DFT results

monoclinic NbSi4GeC4 (space group Cm) by HSE06 → average DOS within approximately ±0.2 eV of the Fermi level 0.180 states/eV per atom
tetragonal NaBaZr2O6 (space group P4/mmm), at the lattice parameters of NaBaNb2O6 by BEEF-vdW → average DOS within approximately ±0.2 eV of the Fermi level 0.642 states/eV per atom
PdSn (space group Pnma) by rev-vdW-DF2 → average DOS within approximately ±0.2 eV of the Fermi level 0.266 states/eV per atom
SrScAg5 (space group I-4m2) by LDA → average DOS within approximately ±0.2 eV of the Fermi level 0.576 states/eV per atom
Au6LiAg (space group Cmmm), +0.75% uniaxial strain along [010] by HSE06 → average DOS within approximately ±0.2 eV of the Fermi level 0.235 states/eV per atom, energy difference ΔE with respect to the unstrained lattice 0.172 meV atom⁻¹, uniaxial tensile stress (negative in compression) 0.339 GPa
W2AlNi (space group Pmm2) by optB88-vdW → average DOS within approximately ±0.2 eV of the Fermi level 0.912 states/eV per atom, Fermi velocity averaged over the Fermi surface 2.651 10⁵ m/s
tetragonal Ru2CuAl3 (space group P4/mmm) by rSCAN → average DOS within approximately ±0.2 eV of the Fermi level 0.312 states/eV per atom
tetragonal CrLi8 (space group I4/mmm), at the lattice parameters of CrAu8 by HSEsol → average DOS within approximately ±0.2 eV of the Fermi level 0.267 states/eV per atom, spin polarisation near the Fermi level -14.25 %, largest atomic spin magnetic moment 4.419 μ_B
tetragonal Ti2Co (space group I4/mcm) by r²SCAN → average DOS within approximately ±0.2 eV of the Fermi level 1.120 states/eV per atom
tetragonal NbW2Au3 (space group P4/mmm), at the lattice parameters of NbW2Ir3 by rev-vdW-DF2 → average DOS within approximately ±0.2 eV of the Fermi level 0.930 states/eV per atom
rhombohedral Hg2Be3S3Te2 (space group R3m) by r2SCAN+D3(BJ)-ATM → average DOS within approximately ±0.2 eV of the Fermi level 0.049 states/eV per atom
TaO (space group P4/nmm), +2.4% uniaxial strain along [001], other dimensions held by PBEsol → average DOS within approximately ±0.2 eV of the Fermi level 0.640 states/eV per atom, Fermi velocity averaged over the Fermi surface 4.007 10⁵ m/s, energy difference ΔE with respect to the unstrained lattice 5.580 meV atom⁻¹, uniaxial tensile stress (negative in compression) 5.689 GPa
L12 TiPd3 (space group Pm-3m), +1.5% biaxial strain in the (111) plane, other dimensions held by PBEsol (remark: doubtful: the average over energy may be far from the value at the Fermi level itself, and can even change the other way) → average DOS within approximately ±0.2 eV of the Fermi level 0.609 states/eV per atom
V2W3CN4 (space group P3m1) by WC → average DOS within approximately ±0.2 eV of the Fermi level 0.403 states/eV per atom
monoclinic BaPd2Sn2 (space group C2/m), ε_[100] = +1.6%, uniaxial by r²SCAN → average DOS within approximately ±0.2 eV of the Fermi level 0.516 states/eV per atom, energy difference ΔE with respect to the unstrained lattice 0.821 meV atom⁻¹, uniaxial tensile stress (negative in compression) 0.721 GPa
cubic NiCuZnAl (space group F-43m), at the lattice parameters of PdCuZnAl by r²SCAN → average DOS within approximately ±0.2 eV of the Fermi level 0.348 states/eV per atom, Fermi velocity averaged over the Fermi surface 9.112 10⁵ m/s, largest atomic spin magnetic moment 0.000 μ_B
AuSb (space group P21/m) by MS0 → average DOS within approximately ±0.2 eV of the Fermi level 0.406 states/eV per atom, Fermi velocity averaged over the Fermi surface 11.05 10⁵ m/s
tetragonal PtIrAl2 (space group I-4m2) by r²SCAN → average DOS within approximately ±0.2 eV of the Fermi level 0.416 states/eV per atom, Fermi velocity averaged over the Fermi surface 5.507 10⁵ m/s, isotropically averaged Drude plasma energy 5.413 eV, ħω_p,ab 5.659 eV, intraband plasma energy for polarisation parallel to the c axis 4.887 eV, orientationally averaged ρλ figure of merit 11.24 10⁻¹⁶ Ω m²
trigonal SnSiGe2 (space group P3m1), under 4.5 GPa by PBEsol → average DOS within approximately ±0.2 eV of the Fermi level 0.120 states/eV per atom
TiCuAl (space group P4/nmm), on the lattice of VCuAl by HISS → average DOS within approximately ±0.2 eV of the Fermi level 0.381 states/eV per atom
monoclinic Ag3PdNi (space group P2/m), under 4 GPa by LDA → average DOS within approximately ±0.2 eV of the Fermi level 0.560 states/eV per atom
Sc2TiN3 (space group Immm), on the lattice of Sc2ZrN3 by r2SCAN+rVV10 → average DOS within approximately ±0.2 eV of the Fermi level 0.273 states/eV per atom
tetragonal W2IrRu (space group P4/mmm) by r2SCAN+SOC → average DOS within approximately ±0.2 eV of the Fermi level 0.717 states/eV per atom, Fermi velocity averaged over the Fermi surface 5.632 10⁵ m/s
hexagonal Cu3Sn (space group P6_3/mmc), ε_biax = -1% in the (0001) plane by PBEsol (remark: doubtful) → average DOS within approximately ±0.2 eV of the Fermi level 0.290 states/eV per atom, energy difference ΔE with respect to the unstrained lattice 1.790 meV atom⁻¹